{"compound": "zinc-blende cadmium selenide", "system": "lattice fixed to that of CdS", "observed": "unstrained CdSe (sphalerite, F-43m): band gap = 1.7 eV (300 K, direct)", "method": "GW (G0W0@PBE)", "calculated band-gap energy [eV]": 1.48}
{"compound": "LaFe2TiO6", "space_group": "P3m1, no. 156", "method": "LDA+U", "calculated band-gap energy [eV]": 0.00}